Simulation summary

Compound	Symmetry	System	Method	Remark	Result
MoPt2	-	thin (001)-oriented layer, approximately 12 Å thick, with Pd on the outermost Pt sites	DFT (PBEsol)	-	average distance from each atom to its closest neighbor 2.695 Å; vertical distance between the top and bottom atoms 10.90 Å; substituent–host nearest-neighbor distance in the film 2.667 Å
orthorhombic ordered Rb0.5Na0.5LiO	Pmn2_1	(100)-oriented surface, film thickness 5.2 Å	DFT (PBEsol)	-	average distance from each atom to its closest neighbor 1.971 Å; geometric slab thickness excluding atomic radii 5.810 Å; shortest nearest-neighbor distance 1.725 Å
SrAg2Si2	I4/mmm	(100) surface, 6.5 Å film	DFT (LDA)	-	average distance from each atom to its closest neighbor 2.568 Å; geometric slab thickness excluding atomic radii 4.558 Å; shortest nearest-neighbor distance 2.291 Å
δ-Ni2Al3	P-3m1	(0001) surface, 9.8 Å film	DFT (PBE)	-	average distance from each atom to its closest neighbor 2.426 Å; geometric slab thickness excluding atomic radii 8.194 Å; shortest nearest-neighbor distance 2.412 Å
rhombohedral Mg2PBr	R3m	(11-20)-oriented surface, film thickness 4.2 Å	DFT (PBE)	-	average distance from each atom to its closest neighbor 2.449 Å; geometric slab thickness excluding atomic radii 2.865 Å; shortest nearest-neighbor distance 2.382 Å
ordered Ta0.5Nb0.5C	-	thin (10-10)-oriented layer, approximately 8 Å thick, with P on the outermost C sites	DFT (PBEsol)	-	average distance from each atom to its closest neighbor 2.246 Å; vertical distance between the top and bottom atoms 8.125 Å; substituent–host nearest-neighbor distance in the film 2.539 Å
TaN	P63/mmc	(10-10) surface, 10.0 Å film	DFT (PBEsol)	-	average distance from each atom to its closest neighbor 2.172 Å; geometric slab thickness excluding atomic radii 8.744 Å; shortest nearest-neighbor distance 2.104 Å
orthorhombic ordered Zr0.5Ti0.5Si2	F222	(110)-oriented surface, film thickness 8.6 Å	DFT (PBE)	-	average distance from each atom to its closest neighbor 2.545 Å; geometric slab thickness excluding atomic radii 7.721 Å; shortest nearest-neighbor distance 2.446 Å
trigonal ordered Ge0.5SiSn0.5C	P3m1	(11-20)-oriented surface, film thickness 5.2 Å	DFT (PBEsol)	-	average distance from each atom to its closest neighbor 1.957 Å; geometric slab thickness excluding atomic radii 4.706 Å; shortest nearest-neighbor distance 1.556 Å
trigonal ZrAlN2	P-3m1	(10-10)-oriented surface, film thickness 10.4 Å	DFT (PBE)	-	average distance from each atom to its closest neighbor 2.061 Å; geometric slab thickness excluding atomic radii 9.175 Å; shortest nearest-neighbor distance 1.981 Å
hexagonal TaNbCP	P-6m2	(11-20)-oriented surface, film thickness 4.0 Å	DFT (PBE)	doubtful: the cells may differ in a second way, such as a distortion that only some of them made, so their differences needn't come from the stated change	average distance from each atom to its closest neighbor 2.225 Å; shortest nearest-neighbor distance 2.040 Å
orthorhombic FeCo3	Pmmm	(110)-oriented surface, film thickness 8.0 Å	DFT (PBEsol)	-	average distance from each atom to its closest neighbor 2.412 Å; geometric slab thickness excluding atomic radii 6.146 Å; shortest nearest-neighbor distance 2.390 Å
tetragonal gallium(III) antimonide	I-4m2	(100)-oriented surface, film thickness 8.3 Å	DFT (PBE)	-	average distance from each atom to its closest neighbor 2.844 Å; geometric slab thickness excluding atomic radii 5.821 Å; shortest nearest-neighbor distance 2.802 Å
trigonal Au3AgIn	P3m1	(11-20)-oriented surface, film thickness 6.9 Å	DFT (PBE)	-	average distance from each atom to its closest neighbor 2.780 Å; geometric slab thickness excluding atomic radii 5.025 Å; shortest nearest-neighbor distance 2.742 Å
Ca2SnGe	Amm2	(010) surface, 7.1 Å film	DFT (PBE)	-	average distance from each atom to its closest neighbor 2.906 Å; geometric slab thickness excluding atomic radii 5.125 Å; shortest nearest-neighbor distance 2.703 Å
trigonal ordered GaTe0.5Se0.5	P3m1	freestanding sheet, number of layers: 1	PBE+D3(BJ)	-	average distance from each atom to its closest neighbor 2.514 Å; vertical distance between the top and bottom atoms 4.908 Å; unit-cell parameter a 3.930 Å
WGeSi	-	thin (001)-oriented layer, thickness ≈ 12 Å, indexed as {110} in the underlying tetragonal cell, Ta substituted for the outermost Ge	DFT (PBEsol)	-	average distance from each atom to its closest neighbor 2.573 Å; vertical distance between the top and bottom atoms 9.989 Å; substituent–host nearest-neighbor distance in the film 2.647 Å
baddeleyite-type titanium(IV) oxide	P2_1/c	(001)-oriented surface, film thickness 10.0 Å	DFT (PBE)	-	average distance from each atom to its closest neighbor 1.847 Å; geometric slab thickness excluding atomic radii 9.508 Å; shortest nearest-neighbor distance 1.786 Å
orthorhombic Si2CGe	Pmn2_1	(100)-oriented surface, film thickness 6.8 Å	DFT (PBEsol)	-	average distance from each atom to its closest neighbor 1.975 Å; geometric slab thickness excluding atomic radii 6.191 Å; shortest nearest-neighbor distance 1.804 Å
InS	C2/m	sheet, 3 layers	PBE+D3(BJ)	-	average distance from each atom to its closest neighbor 2.554 Å; vertical distance between the top and bottom atoms 11.53 Å; average spacing between neighboring layers 4.258 Å
Ti5NbN6	C2/m	(100) surface, 19.1 Å film	DFT (PBEsol)	-	average distance from each atom to its closest neighbor 2.079 Å; geometric slab thickness excluding atomic radii 17.19 Å; shortest nearest-neighbor distance 1.999 Å
alpha-zirconium monosilicide	-	(100)-oriented surface, film thickness 3.5 Å	DFT (PBEsol)	-	average distance from each atom to its closest neighbor 2.546 Å; geometric slab thickness excluding atomic radii 1.994 Å; shortest nearest-neighbor distance 2.455 Å
ScPO4	I-4	(100) surface, 5.7 Å film	DFT (PBE)	-	average distance from each atom to its closest neighbor 1.621 Å; geometric slab thickness excluding atomic radii 2.490 Å; shortest nearest-neighbor distance 1.542 Å
trigonal AuPdSn2	P-3m1	(11-20)-oriented surface, film thickness 4.2 Å	DFT (PBE)	-	average distance from each atom to its closest neighbor 2.719 Å; geometric slab thickness excluding atomic radii 2.936 Å; shortest nearest-neighbor distance 2.693 Å